Calculated properties

crystal & symmetry & theory & remark & effective mass of electrons [m₀] \\
\hline
AgGeP & R3m & HSE06 & - & 0.19 \\
PbCaSSe & R3m & r2SCAN & - & 0.26 \\
Cd$_{2}$Hg$_{2}$SnS$_{5}$ & Imm2 & LDA & - & 0.15 \\
GePbSi$_{3}$C$_{4}$Sn & P1 & PBEsol & - & 0.35 \\
LiNbSO6 & R3 & TASK & - & 0.88 \\
V$_{2}$SnO$_{6}$ & C2/c & r2SCAN & doubtful & 2.27 \\
Ga$_{3}$AlBa$_{4}$O$_{10}$ & Fmm2 & TASK & - & 0.30 \\
Al$_{3}$Ga$_{2}$TlAs$_{6}$ & P3m1 & r2SCAN & - & 0.06 \\
ScYRb$_{2}$Se$_{4}$ & P2/m & AM05 & doubtful & 0.64 \\
AuAgLu$_{2}$Ba$_{2}$Se$_{2}$Te$_{4}$ & Amm2 & PBEsol & - & 0.56 \\
TlNbO4 & P2/c & TASK & - & 0.85 \\
HgNaSbSe$_{4}$ & I$\bar{4}$ & GAM & - & 0.30 \\